With r2SCAN+rVV10, we obtain for SnNiAg2 (space group P4/nmm) an average DOS within approximately ±0.4 eV of the Fermi level of 0.420 states/eV per atom.
Calculations on Ti4Zr4N5 (space group P-4m2) with LDA yield an average DOS within approximately ±0.4 eV of the Fermi level of 0.602 states/eV per atom.
With PBE, we obtain for a P-on-C substitution (next to 4 V and 2 Zr) in VZrC2 (space group P4/mmm) (1 in 16) an average DOS within approximately ±0.4 eV of the Fermi level of 0.417 states/eV per atom.
Calculations on a Zn-on-Al substitution in AlMoB (space group C2/c) (1 in 10) with vdW-DF-cx yield an average DOS within approximately ±0.4 eV of the Fermi level of 0.221 states/eV per atom.
With PBE, we obtain for an In-on-Sn substitution (site 1 of 5) in SnGe (space group Imm2) (20% In) (remark: doubtful) an average DOS within approximately ±0.4 eV of the Fermi level of 0.226 states/eV per atom.
Calculations on Cu2Ag3Al (space group P2/m) with PBE yield an average DOS within approximately ±0.4 eV of the Fermi level of 0.296 states/eV per atom.
Calculations on Fe3Mo (space group Fm-3m) with PBEsol yield an average DOS within approximately ±0.4 eV of the Fermi level of 0.929 states/eV per atom, a spin polarisation of the electronic states near the Fermi level of 5.45 %, a maximum site-projected spin moment of 2.430 μB and a mixing energy relative to Mo and Fe in the Im-3m structure of 48.09 meV per atom.
With PBE, we obtain for a Co-on-In substitution in indite (iron indium sulfide) (25% Co) an average DOS within approximately ±0.4 eV of the Fermi level of 0.506 states/eV per atom, a spin polarisation of the electronic states near the Fermi level of -56.11 %, a net magnetic moment of the simulation cell (spin only) of 7.999 μB and a maximum site-projected spin moment of 3.298 μB.